| Compound | Method | Remark | Result |
|---|---|---|---|
| Cl_O in amorphous Ga-Zn oxide (Ga:Zn = 1:2) | DFT (r2SCAN) | a learned potential made the glass; not checked against measurements | intersite standard deviation of the energy change on filling the oxygen vacancy (per ½Cl₂ consumed, vacant site charge 0, filled site charge +1, εF at the CBM) 0.15 eV; intersite standard deviation of the energy change on filling the oxygen vacancy (per ½Cl₂ consumed, vacant site charge +2, filled site charge +1, εF at the CBM) 0.36 eV |
| N_O in amorphous Ga-Zn oxide (Ga:Zn = 5:1) | HISS | a learned potential made the glass; not checked against measurements, and a related check on crystals missed; the sites that gave a value needn't be typical | intersite standard deviation of the energy change on filling the oxygen vacancy (per ½N₂ consumed, vacant site charge +2, filled site charge -1, εF at the CBM) 0.84 eV |
| Cl_O in amorphous In-Ga oxide (In:Ga = 3:1) | hybrid DFT (HSE06) | a learned potential made the glass; not checked against measurements; the sites that gave a value needn't be typical | intersite standard deviation of the energy change on filling the oxygen vacancy (per ½Cl₂ consumed, vacant site charge 0, filled site charge +1, εF at the CBM) 0.39 eV |